First-principles data

r2SCAN predicts that an ultrathin sheet of Bi4SeTe5 has an EA of 4.4 eV. PBE gives the (11-20) SnPbSeTe surface [R3m, No. 160] (thickness t = 4.4 Å) an EA of 3.5 eV. SevenNet-0 (machine-learned potential) gives the H_i^0 defect in TiSiC2 [P6_3mc, No. 186] (32-atom supercell, elemental reference states) a formation energy of 0.6 eV. PBEsol predicts that CsScCl3 [Pm-3m] has a ρ of 3.619 g/cm3, an average distance from each atom to its closest neighbor of 2.745 Å, a cell length a of 5.071 Å and an average nearest-neighbor distance around Cl (CN = 2) of 2.535 Å. PBEsol gives Ga3In2P5 [R3m, No. 160] an average volume per atom of 22 Å3/atom. rev-vdW-DF2 gives a neutral Se vacancy (site 3 of 4) in Bi3TeSe2 [P3m1] (36-atom cell) a mean radial displacement of the defect's first coordination shell (positive outward) of -0.118 Å and a largest displacement magnitude among host-lattice atoms of 0.215 Å. r2SCAN gives the V_Ga^0 defect in 3C-gallium(III) phosphide (in the phosphorus-rich limit, using a cell of 32 atoms) a formation energy of 3.7 eV. r2SCAN predicts that the Si_i^0 defect in FeB-type hafnium monosilicide (cell size N_atoms = 32) has an average DOS within approximately ±0.4 eV of the Fermi level of 0.311 states/eV per atom. PBEsol gives Pb3S2Se [P-3m1, No. 164] a calculated minimum direct band gap of 0.187 eV. MACE-MPA-0 (machine-learned potential) gives the (010) Sr3P4 surface [Fdd2, No. 43] (thickness t = 8.6 Å) a surface energy of 0.6 J/m2. PBE predicts that the V_N^0 defect (next to 6 W) in W2TaN3 [P-6m2, No. 187] (cell size N_atoms = 24) has an average DOS within approximately ±0.4 eV of the Fermi level of 0.293 states/eV per atom. HSE06@PBE gives the (100) Al2GaInN4 surface [I-4, No. 82] (thickness t = 11.5 Å) a calculated minimum direct band gap of 1.377 eV. MACE-MPA-0 (machine-learned potential) predicts that Ni6BSi2 [P-62m, No. 189] has a formation energy per atom of -0.5 eV per atom. PET-OMat-S (machine-learned potential) predicts that the (111) face of Ni (nickel) [Fm-3m, No. 225] (thickness t = 4.0 Å) has a surface energy of 2.0 J/m2. As measured, Ni (Fm-3m) has a mean surface energy of 1.82 J/m². r2SCAN gives Mo3KSe3 [P6_3/m, No. 176] a cell length a of 9.188 Å and a unit-cell parameter c of 4.492 Å. Experimentally, Mo3KSe3 (P63/m) has a = 9.01, c = 4.5 Å. PET-OMat-S+D3(BJ) (machine-learned potential) gives the Sb_S defect in In4Te2SeS [P3m1, No. 156] (1/4 substitution) a substitution energy of 1.4 eV. PBEsol gives the (010) GeSi2N4 surface [P2_1/m, No. 11] (thickness t = 7.5 Å) a calculated minimum direct band gap of 0.863 eV. r2SCAN+rVV10 predicts that the Ge_P defect in B3N2P [P3m1, No. 156] (1/4 substitution) (remark: doubtful: it includes the strain energy of another functional's geometry) has a substitution energy of 2.3 eV. HSE06+D3(BJ) gives the (10-10) wurtzite cadmium selenide surface (thickness t = 15.2 Å) a calculated minimum direct band gap of 1.880 eV. When bulk CdSe (P63mc) is measured, the band gap is 1.7 eV (bulk). PBE predicts that the (100) SnGeO4 surface [Pmn2_1, No. 31] (thickness t = 9.3 Å) has an EA of 6.3 eV. WC gives the (001) FeSi-type RuGe surface (thickness t = 9.7 Å) (remark: doubtful: it includes the strain energy of another functional's geometry) a surface energy of 1.8 J/m2. revPBE gives the (010) NbTiSiGe surface [Cm, No. 8] (thickness t = 7.2 Å) a vacuum work function of 4.1 eV. PBE+D3(BJ) predicts that Bi substituting for Te (next to 1 Pt and 2 Ti) in TiPtSe2Te2 [Pm] (1 in 8) has an average DOS within approximately ±0.4 eV of the Fermi level of 0.331 states/eV per atom. PET-OMAD-S (machine-learned potential) predicts that Sn2AuCu2Ag [I4mm, No. 107] has a C44 of 10.58 GPa.